Simulation summary

[PBEsol] ZrZnAg (I4mm): wavenumber of the lowest-lying optical phonon at the Brillouin zone centre (negative if imaginary) = 127.4 cm^-1
[r2SCAN] Al3 In1 N2 P2 (Cm, monoclinic): wavenumber of the lowest-lying optical phonon at the Brillouin zone centre (negative if imaginary) = 60.21 cm^-1
[HSE06+D3] As2 S6 Ti1 (R3, rhombohedral), +1.5% biaxial strain in the (0001) plane, other dimensions held: wavenumber of the lowest-lying optical phonon at the Brillouin zone centre (negative if imaginary) = 96.12 cm^-1
[LDA] α-nitrogen (N), at 2 GPa (remark: doubtful: the result may have an error that comes from the set-up or the analysis): wavenumber of the lowest-lying optical phonon at the Brillouin zone centre (negative if imaginary) = -25.98 cm^-1
[r2SCAN] La-Hg-Al compound LaHg3Al (I4mm, tetragonal), +1% biaxial strain in the (001) plane, other dimensions held: wavenumber of the lowest-lying optical phonon at the Brillouin zone centre (negative if imaginary) = 31.23 cm^-1
[PBEsol] calcium yttrium carbide (CaYC4) (Cmmm, orthorhombic): wavenumber of the lowest-lying optical phonon at the Brillouin zone centre (negative if imaginary) = 95.28 cm^-1
[MACE-MPA-0 (machine-learned potential)] Ca-La-Pd-Au compound CaLaPd6Au4 (Immm, orthorhombic): wavenumber of the lowest-lying optical phonon at the Brillouin zone centre (negative if imaginary) = -37.26 cm^-1
[HSE06] W-Ru compound WRu3 (P63/mmc, hexagonal): wavenumber of the lowest-lying optical phonon at the Brillouin zone centre (negative if imaginary) = 72.24 cm^-1